DFT results

| Formula | System | Functional | Remark | φ (uncoated substrate) [eV] |
|---|---|---|---|---|
| bare Ir(111) surface | ordered monolayer of the phosphonic acid C6H2F5O3P (R-PO(OH)2 → RPO3H* + ½ H2, R = pentafluorophenyl), 2-molecule cell, 3.93 molecules/nm² | optB88-vdW on rev-vdW-DF2 geometries | not checked against measurements; noisy by about 0.05 eV | 5.77 |
| bare Al(111) surface | ordered monolayer of the phosphonic acid C11H25O3P (R-PO(OH)2 → RPO3H* + ½ H2, R = undecyl), 1-molecule cell, 4.84 molecules/nm² | optB88-vdW on rev-vdW-DF2 geometries | not checked against measurements; noisy by about 0.05 eV | 4.26 |